Computed values

trigonal NbMo2 (P-3m1, No. 164) was studied in DFT-PBEsol, where its elastic stiffness constant C13 equals 193.8 GPa, its elastic stiffness constant C33 equals 339.6 GPa, its elastic stiffness constant C44 equals 124.5 GPa, its unscreened plasma energy averaged over polarisation directions equals 8.169 eV, its intraband plasma frequency ωp (E ∥ ab) equals 8.087 eV and its c-axis Drude plasma frequency equals 8.329 eV.
trigonal WMoCSi (P3m1, No. 156) was studied in DFT-PBEsol, where its elastic stiffness constant C13 equals 195.1 GPa, its elastic stiffness constant C33 equals 568.4 GPa, its elastic stiffness constant C44 equals 225.0 GPa, its unscreened plasma energy averaged over polarisation directions equals 3.984 eV, its intraband plasma frequency ωp (E ∥ ab) equals 3.538 eV and its c-axis Drude plasma frequency equals 4.752 eV.